Computed values

Within r2SCAN, for the best-conducting or the mean polarisation, A15 V3Ge (Pm-3n) (remark: above a zero of ε1 at 0.82 eV that is too damped to count) is found to have a lowest plasmon energy for the electric field along the most conductive direction or averaged over directions of 20.47 eV.
Within r2SCAN, for the best-conducting or the mean polarisation, Y4S5 (I4/m) (wavelength: 633, thickness: 10) is found to have a lowest plasmon energy for the electric field along the most conductive direction or averaged over directions of 2.09 eV.
Mn3FeGe2 (Ibam) was studied in r2SCAN, for the best-conducting or the mean polarisation (remark: above a zero of ε1 at 0.91 eV that is too damped to count), where its lowest plasmon energy for the electric field along the most conductive direction or averaged over directions equals 17.60 eV.
Co5Ni3 (Cmmm) was studied in r2SCAN, for the best-conducting or the mean polarisation (remark: above a zero of ε1 at 6.36 eV that is too damped to count), where its lowest plasmon energy for the electric field along the most conductive direction or averaged over directions equals 11.98 eV.
Ti2Se (Pnnm) was studied in r2SCAN+rVV10, for the best-conducting or the mean polarisation (remark: above a zero of ε1 at 1.03 eV that is too damped to count), where its lowest plasmon energy for the electric field along the most conductive direction or averaged over directions equals 20.40 eV.
Within r2SCAN, for the best-conducting or the mean polarisation, SmPdSn (Pnma) (remark: above a zero of ε1 at 1.19 eV that is too damped to count) is found to have a lowest plasmon energy for the electric field along the most conductive direction or averaged over directions of 13.48 eV.
HfGe2 (Cmcm) (wavelength: 633, thickness: 10) was studied in r2SCAN, for the best-conducting or the mean polarisation (remark: above a zero of ε1 at 0.89 eV that is too damped to count), where its lowest plasmon energy for the electric field along the most conductive direction or averaged over directions equals 18.52 eV.
Within r2SCAN+rVV10, for the best-conducting or the mean polarisation, Cs6Hg4Cd (P63mc) (remark: above a zero of ε1 at 2.16 eV that is too damped to count) is found to have a lowest plasmon energy for the electric field along the most conductive direction or averaged over directions of 3.85 eV.
Sc8CoCu2 (C2/m) was studied in r2SCAN, for the best-conducting or the mean polarisation (remark: above a zero of ε1 at 0.13 eV that is too damped to count), where its lowest plasmon energy for the electric field along the most conductive direction or averaged over directions equals 13.22 eV.
V10Ge3Si3 (Fmm2) (wavelength: 800, thickness: 10) was studied in r2SCAN, for the best-conducting or the mean polarisation (remark: above a zero of ε1 at 4.40 eV that is too damped to count), where its lowest plasmon energy for the electric field along the most conductive direction or averaged over directions equals 20.59 eV.
Within PBEsol, for the best-conducting or the mean polarisation, La8Ge5Te (I-4) (wavelength: 633, thickness: 10) (remark: above a zero of ε1 at 0.50 eV that is too damped to count) is found to have a lowest plasmon energy for the electric field along the most conductive direction or averaged over directions of 13.03 eV.
PrNiSb (P63/mmc) was studied in r2SCAN, for the best-conducting or the mean polarisation (remark: above a zero of ε1 at 0.54 eV that is too damped to count), where its lowest plasmon energy for the electric field along the most conductive direction or averaged over directions equals 14.12 eV.